DFT results

DFT-PBEsol predicts that Nb₂Mn₂Ru₂AlGa [P4̄m2] has a calculated density of 8.979 g/cc, a mean nearest-neighbour (NN) spacing of 2.610 Å, an average distance from Ga to its 8 nearest neighbors of 2.619 Å and an average distance from Al to its 8 nearest neighbors of 2.609 Å.

PET-OMAD-S (machine-learned potential) predicts that La₂Lu₂Te₂SeS [P2/m] has an atomic volume of 26.7 Å³ per atom.

DFT-HSE06 gives a Ti dopant on a Ga site (site 3 of 3) in Ga₃AlNAs₃ [Pmm2] (1 of 12 replaced) a substitutional energy of -1.94 eV.

DFT-r2SCAN predicts that a Nb dopant on a Zr site (site 2 of 2) in ZrMoN₂ [R3̄] (1 of 12 replaced) has a DOS near EF (about ±0.4 eV) of 0.313 states/eV per atom.

DFT-HSE06 predicts that a Hf dopant on a Bi site in dreyerite (BiVO₄) (1 of 6 replaced) (remark: doubtful: it includes the strain energy of another functional's geometry) has a substitutional energy of -4.96 eV.

PBEsol+DMFT predicts that GdV₂O₄ [I4₁/amd] (remark: not the ground state) has a maximum long-time d-shell magnetic moment in the paramagnetic phase of 2.249 Bohr magnetons and a largest instantaneous d-shell moment m_inst of 2.494 Bohr magnetons.

r2SCAN+SOC predicts that PdTe5 [P2/m] (remark: doubtful: it includes the strain energy of another functional's geometry) has a formation energy per atom of -0.13 eV/atom.

PET-OMat-S (machine-learned potential) gives Ta₃Cr(110) [P4/mmm] (6.7 Å thin film) an E_surf of 2.41 J/m^2.

DFT-HSE06 gives TaMo₃C₂N₂(112̄0) [P6̄m2] (7.2 Å thin film) a work function Φ of 3.96 eV.

r2SCAN+D3(BJ)-ATM+SOC predicts that Zn₄Ge₄SiAs₇ [C2] (dopants on mutually distant sites) (remark: doubtful: it includes the strain energy of another functional's geometry) has a pair interaction energy (negative = attractive) of -0.002 eV.

DFT-r2SCAN predicts that a (100) slab of HfTa₂Al₂ (about 11 Å thick, orientation given in the ordered crystal's axes, with magnesium in place of the outermost aluminum) has a DOS near EF (about ±0.2 eV) of 0.984 states/eV per atom.

PET-OMat-S (machine-learned potential) predicts that Cs₅Hg₁₉ [I4/m] has a formation energy per atom of -0.23 eV/atom.